Calculated properties

Formula & Space group & Method & Remark & Magnetic moment [μB per atom] \\
\hline
Cs$_{5}$AsS$_{4}$Cl$_{2}$ & Amm2 & HSEsol & - & 0.00 \\
barium calcium platinum oxide Ba$_{2}$CaPt$_{3}$O$_{6}$ & Fmmm & DFT-r2SCAN & - & 0.00 \\
Bi$_{2}$Se$_{2}$S & Pnma & HSE06+D3 & - & 0.00 \\
Sr$_{3}$SbBO$_{3}$ & P6$_{3}$/mmc & r2SCANh & - & 0.00 \\
ordered Hf$_{0.125}$Zr$_{0.875}$MoO$_{4}$ & I$\bar{4}$2m & r2SCAN+U & - & 0.33 \\
cadmium zinc beryllium oxide Cd$_{24}$ZnBe$_{7}$O$_{32}$ & Cm & DFT-HSE06 & - & 0.00 \\
C15 CaPd$_{2}$ & - & DFT-r2SCAN & - & 0.00 \\
PrHfPd6 & P4/mmm & DFT-r2SCAN & 4f moments left out & 0.00 \\
Zr$_{7}$Pd$_{16}$Ga$_{8}$Po & Fm$\bar{3}$m & DFT-PBEsol & - & 0.00 \\
Sc$_{3}$Te$_{2}$S & Immm & DFT-r2SCAN & - & 0.00 \\
Hf-V-Mo compound HfVMo & Imma & DFT-r2SCAN & - & 0.00 \\
Ba16CdMn7I48 & P-1 & r2SCAN+U+rVV10 & the magnetic order is undecided & 0.07 \\
half-Heusler TaRhSn & - & r2SCAN+rVV10 & - & 0.00 \\
indium niobium selenide In$_{17}$NbSe$_{27}$ & P1 & DFT-r2SCAN & - & 0.00 \\
CsAgSn3 & I4mm & r2SCAN+rVV10 & - & 0.00 \\
Bi$_{24}$RuAs$_{7}$S$_{48}$ & P1 & r2SCAN+rVV10 & the magnetic order is undecided & 0.01 \\